Simulation summary

- BiCu4O3 (P-1): r2SCAN+rVV10 ΔHf -0.65 eV/atom
- hexagonal CoFeIn2AlO7 (P6_3mc): r2SCAN+U ΔHf -2.06 eV/atom
- orthorhombic SiOF2 (Ama2): r²SCAN ΔHf -3.26 eV/atom
- monoclinic Mg2VSe4F (C2/m): r2SCAN+rVV10 ΔHf -1.46 eV/atom